compound; symmetry; theory; volume [Å³ per atom]
NaBa2CoN2; P42/mnm; DFT (r2SCAN); 21.8